Within RPBE//rev-vdW-DF2, the reaction CH3NC(CH3)NCH2* → CH3NC(CH3)NCH* + H* on Cu(111) is found to have an intrinsic activation energy of the surface step, from the adsorbed reactant of 1.22 eV and an ETS − E(gas-phase reactant) of 1.13 eV.
A Zn atom (neighbours O at 1.92, 1.94, 1.99 and 2.05 Å; nearest metal Zn at 2.72 Å; 4.99 Å from the defect) at an O vacancy holding one H (charge 0; as H on metal; the missing O was bonded to 1 Ga and 3 Zn; nearest metals Ga at 1.7 Å, Zn at 2.0 Å, Zn at 2.8 Å, Zn at 3.1 Å and Ga at 3.5 Å) in amorphous ternary oxide containing gallium and zinc in a mole ratio of 1 to 2 was studied in DFT-r2SCAN (remark: a learned potential made the glass; the structure isn't a minimum in HSE06; it may ionize in a larger cell; this form is never the stable one in HSE06), where its s-like net spin within the atom's PAW radius equals 0.004 electrons, its p-orbital spin population in the atom's PAW sphere equals 0.001 electrons and its l = 2 spin population in the atom's PAW augmentation sphere equals 0.001 electrons.